Computed values

With vdW-DF3-opt1, we obtain for HfTi3S3Se5 (Pm) a formation energy from the elements of -1.34 eV/atom.
Calculations on ThOHF (R-3m) with rVV10 yield an elastic modulus C13 of 17.76 GPa, an elastic modulus C33 of 53.65 GPa, an elastic modulus C44 of 4.32 GPa and a Poisson's ratio from the Hill-averaged bulk and shear moduli of 0.352.